Calculated properties

r2SCAN+rVV10 gives a neutral C atom on Si's site in clean Si(001)-2×1, strained by +3.0% in its plane (cell area 2.51 nm²) (remark: a bare dimer is flat rather than buckled in some state; on this stretched face a flat dimer may be lower) a Hirshfeld charge of the C atom (in the sixth atomic layer) of -0.25 e and a Hirshfeld charge of the C atom (in the ninth atomic layer) of -0.25 e.
PBE0-D3(BJ)//ωB97X-D3(BJ) predicts that the addition MoOCl<sub>4</sub>(g) + HBr(g) → Mo(OH)BrCl<sub>4</sub>(g) (remark: not checked against measurements) has an activation enthalpy ΔH‡ at 298 K for the singlet pathway from isolated reactants of 89.3 kJ mol⁻¹.